We ran rev-vdW-DF2 on MoO₂(NH₂)Br* + H* → MoO₂(NH₂)* + HBr* on the Mo/N-terminated β-Mo₂N(001) surface (remark: this method puts whole depositions too far uphill) and found that its reaction energy with each species adsorbed separately is 2.42 eV. We ran r2SCAN+rVV10 on the reaction Ru(PhEt)(Et-chd·H)* + H2 → Ru(Et-chd·H)(H2)* + PhEt (with further changes of bonds) on a-Al₂O₃ with 7.2 OH groups per nm² after chemisorption of Ru(PhEt)(Et-chd) at a surface O-H site to form O-Ru(PhEt)(Et-chd·H)* (lateral cell area: 1.11 nm²) (remark: not checked against measurements; one patch of a glass that a learned potential made; other bonds change too; the slab has a lower form) and found that its energy of the separated products relative to the separated reactants is 0.01 eV. We ran RPBE//rev-vdW-DF2 on CH₃CH₂OH* + Br* → CH₃CH₂O* + HBr* on W(110) (remark: not checked against measurements) and found that its reaction energy with each species adsorbed separately is 1.09 eV. When the reaction (MeCp)* → cyclo[C(CH2)CHCHCHCH]* + H* on Rh(211) is calculated with rev-vdW-DF2 (remark: not checked against measurements), the reaction energy with each species adsorbed separately is -0.31 eV.